Crystal; Case; Functional; Remark; Thermodynamic threshold energy at 0 K [eV]
gas-phase dissociative ionization e⁻ + SiH2(NHtBu) → SiH(NHtBu)⁺ + H + 2 e⁻; -; CCSD(T)//ωB97X-D3(BJ); not checked against measurements; 10.09
dissociative attachment of a free electron to RuOBr (gas phase, products RuO⁻ and Br); -; CCSD(T)//ωB97X-D3(BJ); "not checked against measurements; some of this molecule's thresholds have a large triples correction; a ground state's spin is unsure"; 1.64
gas-phase dissociative electron attachment e⁻ + SnCl2(OEt) → SnCl(OEt) + Cl⁻; -; ωB97M-V//ωB97X-D3(BJ); not checked against measurements; -1.78
the gas-phase dissociative electron attachment e⁻ + InFCl → InCl + F⁻; -; ωB97M-V//ωB97X-D3(BJ); not checked against measurements; -0.63
the gas-phase dissociative ionization e⁻ + Rh(acac)(C2H4)2 → Rh(C2H4)2 + acac⁺ (rearranged) + 2 e⁻; acac: acetylacetonato; r2SCAN-D4//ωB97X-D3(BJ); not checked against measurements; 12.32
gas-phase ion-pair formation e⁻ + Si(nPr)Cl3 → Si(nPr)Cl2⁺ + Cl⁻ + e⁻; -; r2SCAN-D4//ωB97X-D3(BJ); not checked against measurements; 8.20
gas-phase dissociative ionization e⁻ + HfCpF3 → HfF3⁺ + Cp + 2 e⁻; -; B2GP-PLYP-D3(BJ)//ωB97X-D3(BJ); not checked against measurements; 12.54
gas-phase dissociative ionization e⁻ + Ru(allyl)I(CO)2 → Ru(allyl)(CO)2⁺ + I + 2 e⁻; -; ωB97M-V//ωB97X-D3(BJ); not checked against measurements; 9.27
the gas-phase dissociative electron attachment e⁻ + AlMe2(OiPr) → AlMe(OiPr) + CH3⁻; -; B2GP-PLYP-D3(BJ)//ωB97X-D3(BJ); not checked against measurements; 3.50
dissociative attachment of a free electron to CHClBrI (gas phase, products CClBrI⁻ and H); -; r2SCAN-D4//ωB97X-D3(BJ); not checked against measurements; 1.45
gas-phase dissociative ionization e⁻ + HfCl3(NEtMe) → HfCl2(NEtMe)⁺ (rearranged) + Cl + 2 e⁻; -; B2GP-PLYP-D3(BJ)//ωB97X-D3(BJ); not checked against measurements; 11.75
dissociative electron ionisation of an isolated GeF2(NH2) molecule giving neutral GeF(NH2), F⁺ and 2 outgoing electrons; -; B2GP-PLYP-D3(BJ)//ωB97X-D3(BJ); not checked against measurements; 20.48
gas-phase dissociative ionization e⁻ + GeCl(OMe) → Ge(OMe) + Cl⁺ + 2 e⁻; -; ωB97M-V//ωB97X-D3(BJ); not checked against measurements; 17.30
the gas-phase ion-pair formation e⁻ + ZnCl2(SMe2) → ZnCl2⁻ + Me2S⁺ + e⁻; -; ωB97M-V//ωB97X-D3(BJ); not checked against measurements; 8.23
gas-phase dissociative ionization e⁻ + TiEtCl3 → TiCl3⁺ + C2H5 + 2 e⁻; -; B2GP-PLYP-D3(BJ)//ωB97X-D3(BJ); not checked against measurements; 11.00
gas-phase DI channel e⁻ + HfCl4(OH2) → 2e⁻ + HfCl3(OH2)⁺ + Cl; -; B2GP-PLYP-D3(BJ)//ωB97X-D3(BJ); not checked against measurements; 11.22
the gas-phase ion-pair formation e⁻ + CuCl2 → CuCl⁺ + Cl⁻ + e⁻; -; CCSD(T)//ωB97X-D3(BJ); not checked against measurements; 9.09
the gas-phase dissociative electron attachment e⁻ + GaH3(PH3) → GaH3⁻ + PH3; -; CCSD(T)//ωB97X-D3(BJ); not checked against measurements; 0.17
dissociative attachment of a free electron to CH3CHF (gas phase, products CH3CF⁻ and H); parent molecule: 1-fluoroethyl radical; r2SCAN-D4//ωB97X-D3(BJ); not checked against measurements; 3.49
reaction Li(O2CH)(g) + e⁻ → Li⁺(g) + O2CH(g) + 2e⁻; -; ωB97M-V//ωB97X-D3(BJ); not checked against measurements; 10.75
gas-phase dissociative electron attachment e⁻ + Hf(SiH3)(OMe)3 → Hf(OMe)3⁻ + SiH3; -; PBE0-D3(BJ)//ωB97X-D3(BJ); not checked against measurements; 2.56
the gas-phase dissociative ionization e⁻ + SiF4(NH3) → SiF3(NH3) + F⁺ + 2 e⁻; -; PBE0-D3(BJ)//ωB97X-D3(BJ); not checked against measurements; 24.02
gas-phase DEA channel GaBr3(C2H4) + e⁻ → GaBr3⁻ + C2H4; -; PBE0-D3(BJ)//ωB97X-D3(BJ); not checked against measurements; -1.62
gas-phase dissociative electron attachment e⁻ + BH(NHMe)2 → BH(NHMe)⁻ + NHMe; -; r2SCAN-D4//ωB97X-D3(BJ); not checked against measurements; 5.09
gas-phase dissociative ionization e⁻ + SiH3(CH2SiMe3) → SiH2(CH2SiMe3) + H⁺ + 2 e⁻; -; ωB97M-V//ωB97X-D3(BJ); not checked against measurements; 17.38
gas-phase ion-pair formation e⁻ + c-C4F6 → C4F5⁺ (SMILES F[C]1C(F)=C(F)C1(F)F) + F⁻ + e⁻; parent molecule: hexafluorocyclobutene; CCSD(T)//ωB97X-D3(BJ); not checked against measurements; 9.77
gas-phase dissociative ionization e⁻ + In(allyl)Me2 → InMe2⁺ + allyl + 2 e⁻; -; PBE0-D3(BJ)//ωB97X-D3(BJ); not checked against measurements; 7.76
electron ionization of gaseous Rh(C2H4)(CO) with neutral loss of Rh(C2H4) to leave CO⁺ and 2 free electrons; -; ωB97M-V//ωB97X-D3(BJ); not checked against measurements; 15.75
dissociative electron ionisation of an isolated SiCl3I molecule giving neutral SiCl2I, Cl⁺ and 2 outgoing electrons; -; r2SCAN-D4//ωB97X-D3(BJ); not checked against measurements; 17.42
gas-phase dissociative ionization e⁻ + PMe2(OtBu) → PMe(OtBu) + CH3⁺ + 2 e⁻; -; PBE0-D3(BJ)//ωB97X-D3(BJ); not checked against measurements; 12.94
gas-phase dissociative ionization e⁻ + Ru(EtCp)Et(CO) → Ru(EtCp)Et + CO⁺ + 2 e⁻; -; PBE0-D3(BJ)//ωB97X-D3(BJ); not checked against measurements; 16.35
dissociative electron attachment to gas-phase Ni(C2H4) giving Ni⁻ + C2H4; -; B2GP-PLYP-D3(BJ)//ωB97X-D3(BJ); not checked against measurements; 0.98